DFT results

[r²SCAN on HSE06 geometries] cubic indium oxide, F interstitial, charge 0, spin 1/2, about C1 symmetry, nucleus: In with 6 O at 2.10 to 2.23 Å, 2.11 Å from the atom with the most spin: quadrupole coupling eQVzz/h of ¹¹⁵In = 137 MHz, net spin on the atom (in its Voronoi cell) = -0.005 electrons
[HISS] interstitial H in amorphous In-Ga-Zn oxide (In:Ga:Zn = 3:1:1), mean over samples (remark: a learned potential made the glass; not checked against measurements; some of its traps are shallow in r2SCAN, and may ionise in a larger cell): transition level below conduction band (+1/-1, between each charge's most stable site) = -0.47 eV
[r²SCAN+rVV10] amorphous Hf2Si2O5N2, reaction Si-O + H2O → Si-OH + H-O of one molecule with one Si-O bond, lowest found in a search over such bonds (remark: barely checked against measurements; a learned potential made the glass; probably about 0.2 eV too low, to judge by coupled cluster on molecules; the search is unsure in glasses with a metal; the attacked bond doesn't fully break): transition-state energy (relative to the free gas and the empty glass) = -0.21 eV
[r²SCAN+rVV10] clean GaN(10-10), reaction Al(CH3)3(g) → Al(CH3)2* + CH3* (dissociative adsorption; Al(CH3)2 goes to the N atom and CH3 to the Ga atom) at two bonded surface atoms (bare Ga and bare N), 1.32 nm² cell: length of the new Al-N bond in the product = 1.84 Å, length of the new C-Ga bond in the product = 1.97 Å